DFT results

HSE06 ΔSCF on r2SCAN+rVV10 geometries gives a surface Al atom (bonded to 3 O and 2 F; 1.2 Å below the adsorbate-free surface's top heavy atom) beside reacted SiH2 (turned into FH2Si (with F from the slab, on Al)) on fluorinated α-Al2O3(0001) surface with 15.3 bridging F atoms per nm² (adsorbed at a surface density of 0.73 × 10¹⁴ per cm²) (remark: its lab check passed, but had no case like this; other products may be lower) a ΔE_B(Al 2p3/2) relative to the substrate line of 0.35 eV.
HSE06 ΔSCF on r2SCAN+rVV10 geometries gives a surface Al atom (bonded to 3 N, and to N of the adsorbate; level with the adsorbate-free surface's top heavy atom; one of 2 alike) beside intact adsorbed SiH(NMe2)3 on clean AlN(10-10) slab (adsorbed at a surface density of 1.08 × 10¹⁴ per cm²) (remark: its lab check passed, but had no case like this; at best metastable, as a reacted form is lower) a ΔE_B(Al 2p3/2) relative to the substrate line of 0.48 eV.
RPBE ΔSCF on r2SCAN+rVV10 geometries predicts that a surface Al atom (bonded to 6 Ru and 2 Al, and to F of the adsorbate; level with the adsorbate-free surface's top heavy atom; one of 2 alike) beside reacted MoF6 (split into F5Mo (on Al and Ru) and F (on Al and Ru)) on bare RuAl(110) (coverage 1.00 per nm²) (remark: its lab check passed, but had no case like this; other products may be lower) has a ΔE_B(Al 2p3/2) relative to the substrate line of 0.74 eV.